According to HSE06@PBE, GeSi7 (C2/m) has a calculated E_g (direct) of 1.188 eV.

At the GW (G0W0 from LDA) level, CsCl-type CsI (Pm-3m) (-1.2% (110) biaxial strain) shows a calculated E_g (direct) of 5.591 eV. As measured, unstrained CsI (Pm-3m) has a band gap of 6.2 eV.

According to DFT (PBEsol), O4 Si1 Sn1 (Cc) (strained +5.4% in shear between [010] and [001]) has a calculated E_g (direct) of 3.041 eV.

According to DFT (r2SCAN), Ge1 N4 Si2 (R3m) (at p = 8 GPa) has a calculated E_g (direct) of 3.350 eV.